Computed values

## reaction Ru(Me-amd)* → Ru* + Me-amd* on Ru(0001), Me-amd: N,N'-dimethylacetamidinate
r²SCAN+rVV10//rev-vdW-DF2 results
remark: this method puts whole depositions too far uphill
reaction energy (each species adsorbed separately): -0.22 eV